Computed values

Compound  Symmetry  Functional  Remark  Pt<sub>3</sub>Ag–Pd<sub>3</sub>Ag mixing energy (R-3m endmembers as reference) [meV per atom]
Ag<sub>2</sub>Pt<sub>3</sub>Pd<sub>3</sub>  No. 10  LDA  doubtful: it includes the strain energy of another functional's geometry  -20.28